Calculated properties

formula, space group, case, functional, result
TiRh₄Al₅, P4/mmm, "biaxial ε∥ = -2.25%, (001) plane", r2SCAN, "density of states within about 0.2 eV of the Fermi level 0.286 states/eV per atom; energy relative to the unstrained cell 11.64 meV/atom; mean in-plane stress, positive in tension -6.058 GPa"
Cd₂SnPbAs₂Sb₂, P1, -, SCAN, density of states within about 0.2 eV of the Fermi level 0.052 states/eV per atom
NbSiSe, P4/nmm, "ε_biax = +1.6% in the (001) plane, all other strains zero", SOGGA, density of states within about 0.2 eV of the Fermi level 0.445 states/eV per atom
Mg₆SnAl, P4/mmm, "biaxial ε∥ = +1.5%, (100) plane", LDA, density of states within about 0.2 eV of the Fermi level 0.425 states/eV per atom
Pd3Si4, R-3m, +2.4% biaxial strain in the (0001) plane, r2SCAN, "density of states within about 0.2 eV of the Fermi level 0.302 states/eV per atom; energy relative to the unstrained cell 12.71 meV/atom; mean in-plane stress, positive in tension 5.411 GPa"
PdCu₂Sn₄, C2/m, -, HSE06, density of states within about 0.2 eV of the Fermi level 0.287 states/eV per atom
Ta₂ZrTiSi₄, Pm, -, MS2, density of states within about 0.2 eV of the Fermi level 0.469 states/eV per atom
LaGa₂, P6/mmm, -, PBEsol, density of states within about 0.2 eV of the Fermi level 0.575 states/eV per atom; mean Fermi velocity 4.411 10⁵ m/s
InGaAs2, R-3m, +1.5% biaxial strain in the (11-20) plane, r2SCAN-L, density of states within about 0.2 eV of the Fermi level 0.568 states/eV per atom; mean Fermi velocity 7.020 10⁵ m/s
Sn₃InN, Pm-3m, -, MS2, density of states within about 0.2 eV of the Fermi level 0.499 states/eV per atom
CuAu-type NbIr, -, "+2% strain along the [001] axis, no transverse cell relaxation", LDA, "density of states within about 0.2 eV of the Fermi level 0.884 states/eV per atom; mean Fermi velocity 5.953 10⁵ m/s; uniaxial stress, positive in tension 9.041 GPa"
Pd₂Pt₃Ni₂, I4mm, -, HISS, density of states within about 0.2 eV of the Fermi level 0.511 states/eV per atom; spin polarisation near the Fermi level -56.93 %; largest spin moment on one atom 1.088 μB
Rh₂GaAs, Pmc2₁, -, PBEsol, density of states within about 0.2 eV of the Fermi level 0.495 states/eV per atom
BaNiPb₂, Cmcm, -, HSE06, density of states within about 0.2 eV of the Fermi level 0.511 states/eV per atom
TaIr₃, I4/mmm, -, AM05, density of states within about 0.2 eV of the Fermi level 0.549 states/eV per atom
Mg₂Y₃, P4/mmm, at 3 GPa, optPBE-vdW, density of states within about 0.2 eV of the Fermi level 1.263 states/eV per atom
AuAg₄Zn₄, I4/mmm, -, PBEsol, density of states within about 0.2 eV of the Fermi level 0.281 states/eV per atom; shear modulus (Hill average) 23.56 GPa; Young's modulus (Hill average) 66.29 GPa; elastic constant C11 146.9 GPa; elastic constant C12 99.87 GPa; elastic constant C13 115.6 GPa
Ti₆C, P-31m, same cell size and shape as Sc₆C, LDA, density of states within about 0.2 eV of the Fermi level 1.495 states/eV per atom
LaAu6Si2, P4/mmm, +1.6% biaxial strain in the (001) plane, r2SCAN, "density of states within about 0.2 eV of the Fermi level 0.359 states/eV per atom; mean in-plane stress, positive in tension 0.844 GPa"
Ta6FeP2, P-62m, -, TM, density of states within about 0.2 eV of the Fermi level 0.700 states/eV per atom
SmSF, P4/nmm, -, mTASK, density of states within about 0.2 eV of the Fermi level 1.023 states/eV per atom; spin polarisation near the Fermi level 99.90 %; largest spin moment on one atom 5.103 μB
Y₄Al₅Zn, Amm2, -0.5% uniaxial strain parallel to [100], r2SCAN+SOC, density of states within about 0.2 eV of the Fermi level 0.716 states/eV per atom
Zr₃Fe₂Cu, Cmmm, "biaxial ε∥ = +2%, (001) plane", LDA (VWN), density of states within about 0.2 eV of the Fermi level 0.714 states/eV per atom
In4SeS, Amm2, "+1.5% biaxial strain in the (001) plane, other dimensions held", PBEsol, "density of states within about 0.2 eV of the Fermi level 0.253 states/eV per atom; energy relative to the unstrained cell 2.460 meV/atom; mean in-plane stress, positive in tension 1.097 GPa"